Computed values

tetragonal Ag$_2$GaInS$_4$ in I$\bar{4}$ / PET-OMAD-S (machine-learned potential) / VRH shear modulus G: 15.50 GPa / VRH Young's modulus: 43.03 GPa / C$_{11}$: 77.71 GPa / C$_{12}$: 60.14 GPa / C$_{13}$: 56.27 GPa / C$_{33}$: 74.61 GPa